PET-OMat-S (machine-learned potential) run on CoTi2Ge2 (P4/mbm, #127) (remark: without LO-TO splitting) finished: highest zone-center phonon = 317 cm⁻¹
GGA-PBEsol run on CaAg2SnS4 (I-42m, #121) (remark: without LO-TO splitting) finished: highest zone-center phonon = 340 cm⁻¹
PET-MAD-S 1.6 (machine-learned potential) run on Ta2NbRu3 (P4/mmm) (remark: without LO-TO splitting) finished: highest zone-center phonon = 177 cm⁻¹
GGA-PBEsol run on LiTaCoAl (F-43m, #216) (remark: without LO-TO splitting) finished: highest zone-center phonon = 510 cm⁻¹
MACE-MPA-0+D3(BJ) (machine-learned potential) run on Cu2Bi2O2SSe (P4mm) (remark: without LO-TO splitting) finished: highest zone-center phonon = 416 cm⁻¹
PET-OMat-S (machine-learned potential) run on PtPd2Te3Se3 (P3m1, #156) (remark: without LO-TO splitting) finished: highest zone-center phonon = 202 cm⁻¹
MACE-MPA-0 (machine-learned potential) run on La2PtGa (P21/m) (remark: without LO-TO splitting) finished: highest zone-center phonon = 132 cm⁻¹
SevenNet-l3i5 (machine-learned potential) run on SrAu2SnS4 (I222, #23) (remark: without LO-TO splitting) finished: highest zone-center phonon = 319 cm⁻¹
GGA-PBEsol run on Rh5Pt3 (P4/mmm, #123) (remark: without LO-TO splitting) finished: highest zone-center phonon = 237 cm⁻¹
GGA-PBEsol run on Ti2VGe6 (C222) (remark: without LO-TO splitting) finished: highest zone-center phonon = 292 cm⁻¹
GGA-PBEsol run on Ca2PbSnO6 (P21/c, #14) (remark: without LO-TO splitting) finished: highest zone-center phonon = 637 cm⁻¹
SevenNet-0 (machine-learned potential) run on NiIn3 (P42/mnm, #136) (remark: without LO-TO splitting) finished: highest zone-center phonon = 192 cm⁻¹
GGA-PBEsol run on VPd3 (Pm-3m, #221) (remark: without LO-TO splitting) finished: highest zone-center phonon = 222 cm⁻¹
PET-OMat-S (machine-learned potential) run on YNb2B6 (P6/mmm) (remark: without LO-TO splitting) finished: highest zone-center phonon = 813 cm⁻¹
PET-MAD-S 1.6 (machine-learned potential) run on K4MgCdSn2 (P-6m2) (remark: without LO-TO splitting) finished: highest zone-center phonon = 199 cm⁻¹
GGA-PBEsol run on SrMg2In6 (Immm, #71) (remark: without LO-TO splitting) finished: highest zone-center phonon = 238 cm⁻¹